Simulation summary

Formula & Symmetry & Case & Method & Remark & Result \\
\hline
α-cristobalite SiO2(101) with 4.9 single silanols per nm² & - & band of the symmetric W-F stretch of F bonded to W (one mode per cell) at the reacting site after the step O-SiMe3* + WF6 → O-WF5* + SiMe3F (earlier: SiMe3(NMe2) binds at O-H and loses NMe2 as HNMe2), 1.6 nm² cell & r2SCAN+rVV10 & not checked against measurements; the product may have lower forms; less sure, as it couples to atoms that were held & infrared band strength per cell for out-of-plane polarisation 70 km/mol \\
zirconium trialuminide (ZrAl3) & I4/mmm & D0_23, relaxed tension along [110] & r2SCAN & - & transverse strain perpendicular to the loading direction and to [001] at 15% tensile strain -1.3 %; transverse strain perpendicular to the loading direction and to [001] at 17.5% tensile strain -1.4 %; transverse strain perpendicular to the loading direction and to [001] at 20% tensile strain -1.5 % \\
Si2N2O & Cmc21 & B on Si's site next to O on N's site, charge -1, spin 1/2, about C1 symmetry, nucleus: O with 2 Si at 1.60 to 1.64 Å, 2.92 Å from the atom with the most spin & HSE06 & this charge is never the stable one & ¹⁷O principal hyperfine coupling constant (smallest in magnitude) -43.3 MHz; ¹⁷O principal hyperfine coupling constant (middle by magnitude) -43.4 MHz; principal component of A(¹⁷O) with the largest absolute value -68.0 MHz; core-polarization contribution to the ¹⁷O isotropic hyperfine coupling constant 5.80 MHz \\
α-germanium & - & H in an interstitial position complexed with an In substitutional (H_i–In_Ge), using measured cell parameters, net charge 0 & r2SCAN & - & Ge Bader charge (one atom, 4.3 Å from the defect center) 0.00 e; mean QTAIM charge q(Ge) of 2 atoms 4.4 Å from the centre of the defect 0.00 e; mean QTAIM charge q(Ge) of 3 atoms 4.5 Å from the centre of the defect 0.00 e; mean QTAIM charge q(Ge) of 2 atoms 4.6 Å from the centre of the defect 0.01 e \\